DFT results

The reaction [C6H6N]* + HfCp2Cl2 → Cl* + [C6H6N]Hf(C5H5)2Cl (HfCp2Cl2 = dichlorobis(cyclopentadienyl)hafnium) at a full inhibitor layer of aniline (bound by aniline + OH* → C6H6N* + H2O; 4.2 per nm²) on a-HfO2 with a surface OH coverage of 6.7 per nm² (lateral cell area 1.19 nm², under 10 Pa of gas) was studied in transition-state theory on r2SCAN+rVV10 (remark: not checked against measurements; one patch of a glass that a learned potential made; with estimated vibrations), where its log10 of net reaction events per site per second at 150 °C, disregarding competing reactions equals -19.0, its log10 of net reaction events per site per second at 250 °C, disregarding competing reactions equals -15.5 and its log10 of net reaction events per site per second at 350 °C, disregarding competing reactions equals -13.0.

Within r2SCAN+rVV10, the reaction 1/2 Cl2(g) → Cl(surface) on (2×1) O/Mo(110) surface (1/2 ML O in 3-fold hollows) with an additional 3.6 adsorbed Cl per nm² (simulation cell with a 1.12 nm² cross-section parallel to the surface) (remark: this method missed its lab check; a rebuilt layer, which a real surface needn't reach) is found to have a mean energy change of the reaction on going from zero to this coverage of -2.68 eV.

Within PBE0-D3(BJ)//ωB97X-D3(BJ), the gas-phase dissociation SeMe(NCO) → SeMe + NCO (remark: not checked against measurements) is found to have a dissociation energy at 0 K of 2.63 eV.

A P interstitial defect in corundum (Al2O3) (q = +3) was studied in DFT (PBEsol), where its on-site spring constant k_min of phosphorus in the most compliant direction equals 43.0 eV/Å², its middle eigenvalue of the on-site force-constant matrix of P equals 43.6 eV/Å² and its P self-force constant along the stiffest principal axis equals 43.6 eV/Å².

Within r2SCAN meta-GGA, an O atom (bonded to 4 Zn; 3.26 Å from the defect) (the lower in shift of 2 such) at an O vacancy holding one H (charge -1; as H on metal; the missing O was bonded to 1 In and 3 Zn; nearest metals Zn at 1.5 Å, Zn at 2.0 Å, Zn at 2.1 Å, In at 2.1 Å and In at 3.5 Å) in amorphous In-Zn mixed oxide with a molar In-to-Zn ratio of 1:3 (remark: not checked against measurements; a learned potential made the glass; it may ionize in a larger cell; metals trap two of the electrons, and in HSE06 such forms are almost never as stable as charge +1; without the cell's charged background, about 0.2 eV higher per unit of positive charge; with the core hole its sign may differ) is found to have an O 1s BE shift (initial state only) vs. mean O BE of the defect-free film of 0.02 eV and an O 1s BE shift (initial state only, same atom, defective minus pristine) of -0.15 eV.

An O atom (bonded to H and C, and to Ru of the surface) of intact adsorbed CF3COOH on clean RuAl(110) (surface coverage 1.00 nm⁻²) was studied in RPBE ΔSCF on r2SCAN+rVV10 geometries (remark: not checked against measurements), where its ΔBE(O 1s) vs. O bonded to H and C in CF3COOH(g), bare-surface work function added equals -3.23 eV.

Within r2SCAN meta-GGA, SiGe (space group F-43m) doped with 7.3×10²⁰ cm⁻³ Tl occupying 3.12% of the Ge sublattice (ordered alloy, neutral dopants in a periodic supercell, undoped r2SCAN lattice parameters, without SOC) (remark: the same calculation in HSE06 missed its lab check) is found to have a computed Δ(EC − EV) on doping for the host-like band edges of -0.136 eV.

Within r2SCAN+rVV10, the etch step (*Ge)(*GeH)(*Si)SiH + HF(g) → (*Ge)(*Si)SiHF + *GeH2 (HF breaking the Si-Ge dimer bond) on Si0.5Ge0.5(100)-2×1 capped with one H per dimer atom (one Si at the site coordinated before the step to H at 1.49 Å, Si at 2.36 Å and Ge at 2.40 and 2.45 Å, 1.22 nm² simulation cell) (remark: this method missed its lab check on barriers; one random arrangement of the alloy) is found to have an intrinsic barrier from the adsorbed state of 1.46 eV, a transition state energy with respect to the separated reactants of 1.23 eV, a reverse barrier of 2.41 eV and an overall barrier height, max(Ej − Ei) for state j after state i of 1.46 eV.

Hf-site co-substituted SrHfO3 perovskite (1 Al + 1 Nb, 8-f.u. cell) (lowest-energy configuration found, zero stress, space group P-1, pseudocubic axes with a ≤ b ≤ c) was studied in PBEsol on r2SCAN+rVV10 geometries (remark: not checked against measurements), where its a-axis Born effective charge averaged over the Nb atoms equals 7.21 e, its ⟨Z*bb⟩ of Nb equals 7.12 e, its average Born effective charge of Nb along the c axis equals 6.24 e, its a-axis Born effective charge averaged over the Al atoms equals 3.57 e, its ⟨Z*bb⟩ of Al equals 3.57 e and its average Born effective charge of Al along the c axis equals 4.11 e.

Within B2GP-PLYP-D3(BJ)//ωB97X-D3(BJ), the gas-phase dissociation tBuCHO → tBu + HCO (parent molecule: 2,2-dimethylpropanal) (remark: not checked against measurements) is found to have a dissociation energy at 0 K of 3.31 eV.

the gas-phase dissociative electron attachment e⁻ + WBr5 → WBr4⁻ + Br was studied in B2GP-PLYP-D3(BJ)//ωB97X-D3(BJ) (remark: not checked against measurements), where its 0 K thermochemical threshold energy equals 0.10 eV.

Tricarbonyl(cycloheptatriene)molybdenum adsorbed on a-SiO2 with a surface OH coverage of 4.1 per nm² (cell footprint 1.45 nm²) was studied in transition-state theory on HSE06-D3(BJ)//r2SCAN+rVV10 (remark: not checked against measurements; one patch of a glass that a learned potential made; the slab has a lower form), where its Arrhenius E_des for intact molecular desorption at 250 °C equals 1.16 eV, its log10 of the rate constant for non-dissociative desorption in s⁻¹ at 150 °C equals 5.3, its log10 of the rate constant for non-dissociative desorption in s⁻¹ at 250 °C equals 8.0, its log10 of the rate constant for non-dissociative desorption in s⁻¹ at 350 °C equals 9.8 and its log10 of the rate constant for non-dissociative desorption in s⁻¹ at 450 °C equals 11.1.